Calculated properties

Cr6GaLi7O14 (space group R-3) by r2SCAN+U -> theoretical band gap 3.59 eV
PdBa2TeO6 (space group I4/m) by r²SCAN -> net magnetization 0.00 μB/atom
NdNi2SbO6 (space group C2/m) by r2SCAN+U+rVV10 -> mean atomic volume 12.6 Å³ per atom
Cs8In6Si7O26 (space group P1) by r2SCANh -> mean atomic volume 16.8 Å³ per atom
orthorhombic perovskite scandium aluminate by AFQMC on cohesion (against r2SCAN) -> cohesive energy correction ΔE_coh from AFQMC -0.05 eV/atom
wurtz-kesterite ZnAg2SiS4 by r²SCAN -> formation enthalpy -0.62 eV/atom
CsSrSb (space group P4/nmm) by r2SCAN+rVV10 -> formation enthalpy -1.00 eV/atom
Mo2SnSe5 (space group P21/m) by r2SCAN+rVV10 -> formation enthalpy -0.51 eV/atom
BiFeO3 (space group Pc) by r2SCAN+U -> theoretical direct gap E_g^dir 2.12 eV
silicon sesquioxide (space group R-3c) by r²SCAN -> net magnetization 0.00 μB/atom
RuCo3Lu2 (space group P63/mmc), (10-11) facet by r²SCAN -> specific surface energy 1.94 J m-2
Ga4Cr2Lu (space group I4/mmm), (321) facet by r²SCAN -> specific surface energy 1.20 J m-2